Calculated properties

Formula; Symmetry; Case; Functional; Remark; Result
gaseous NiCl2(NHMe2)⁻; -; doublet, anion of: dichloro(dimethylamine)nickel; ωB97X-D3(BJ); -; "Hirshfeld partial charge on nickel -0.07 e; least positive Hirshfeld partial charge among the chlorine atoms -0.51 e; maximum Hirshfeld partial charge among the Cl atoms -0.49 e; Hirshfeld charge on the dimethylamine ligand 0.07 e; spin population (Hirshfeld) of the nickel atom 0.94; minimum Hirshfeld atomic spin population ρ_s(Cl) 0.01"
tetragonal perovskite PbTiO₃; -; Bi(Pb); HSE06 hybrid DFT; -; "shortest Bi–O bond length, q = +1 2.25 Å; off-centre displacement of the Bi atom at charge +1 0.20 Å; shortest Bi–O bond length, q = 0 2.25 Å; off-centre displacement of the Bi atom at charge 0 0.19 Å"
ZB InP; -; Na(In), charge -2, no free-carrier scattering; PBEsol (partly with r2SCAN force constants) + T-matrix and Boltzmann transport; "the same calculation in r2SCAN missed its lab check on dopants that give free carriers; the defect's scattering is probably a little low"; "lattice contribution to the thermal conductivity at 300 K with 1 × 10¹⁷ defects per cm³ 50.4 W m⁻¹ K⁻¹; phononic thermal conductivity at 300 K with 1 × 10¹⁸ defects per cubic centimeter 45.7 W m⁻¹ K⁻¹; k_L (300 K, defect conc. 1e19 cm⁻³) 30.7 W m⁻¹ K⁻¹; lattice contribution to the thermal conductivity at 300 K with 1 × 10²⁰ defects per cm³ 15.3 W m⁻¹ K⁻¹; phononic thermal conductivity at 300 K with 1 × 10²¹ defects per cubic centimetre 5.88 W m⁻¹ K⁻¹"
missing O atom with Cl added, near the boundary of amorphous SiO₂ on amorphous InGaZnO₄ (model 2); -; 0.4 Å into the amorphous SiO2 from interface 1; HISS; "one site in one model; shallow levels aren't counted; includes a wider rearrangement of the stack"; lowest-formation-energy charge state across the whole amorphous InGaZnO₄ band gap 1 e
anatase cell of 8 TiO₂ units with 1 of its titanium atoms replaced by silicon; -; (101) film at 0% biaxial strain, space group P-42m, the ideal anatase cell's axes, single domain at 0 K and fixed strain; r2SCAN+rVV10 with PBEsol's Born charges and ε∞; this method missed its lab check; "average static permittivity ⟨ε_s⟩ 36.6; out-of-plane ε(0) 40.4; static dielectric tensor component ε_aa 43.0; static κ along the b axis 43.0; static relative permittivity along the c axis 23.9"
Cu(111) (clean) vs. a-SiO₂ (4.1 OH nm⁻²); -; "initial uptake of HfI4 after the inhibitor (dimethylamino)trimethylsilane (100 Pa; a full layer wherever it stays), precursor at 10 Pa"; transition-state theory on optB88-vdW//r2SCAN+rVV10 (no better than guessing on published processes); "r2SCAN+rVV10 missed its lab check on sticking probabilities; first steps on ideal surfaces, not a film's selectivity; one patch of a glass that a learned potential made; the reference surface relaxed to a lower form; the slab has a lower form; this approach missed its lab check on selectivity; uptake on Cu(111) may be too high; uptake on SiO2 may be too high"; "log10 of the ratio of the uptake rate on Cu(111) to that on SiO₂ at 150 °C 21.8; log10 of the ratio of the uptake rate on Cu(111) to that on SiO₂ at 250 °C 18.6"
cubic NiAl; Pm3̄m; Co(Ni); r2SCAN meta-GGA; -; "Co Bader charge -1.98 e; atomic magnetic moment of cobalt 1.15 Bohr magnetons; defect relaxation volume 0.1 Å³; shortest Co-Al interatomic distance 2.48 Å; shortest Co-Ni interatomic distance 2.86 Å"
cubic RuAl; Pm3̄m; Co(Al); RPBE on r2SCAN geometries; not checked against measurements; Co impurity formation energy, referenced to bulk Co and bulk Al 1.93 eV